Simulation summary

formula & space group & case & functional & root-mean-square displacement of the atoms from their lattice sites [Å] & largest principal strain against the perfect crystal at equal volume (in any cell, uncertain by up to 2 points) [%] \\
\hline
Ru & P63/mmc & randomly placed Br atoms on Ru sites, 6.2 per 100 lattice sites & PBEsol & 0.10 & 0.4 \\